Computed values

GaAl₂AsSb₂ (#156), -2.25% biaxial strain in the (0001) plane / DFT-PBEsol (remark: without LO-TO splitting) / top optical phonon: 360 cm⁻¹